Computed values

1. perovskite NiLaO₃ (R3̄c), Sr replacing La (SrLa), on 1 of 8 sublattice sites: r²SCAN unit cell dimension a 5.443 Å, c 13.08 Å, avg. dopant–NN distance (9 neighbors) 2.675 Å, change in cell volume per atom -0.697 %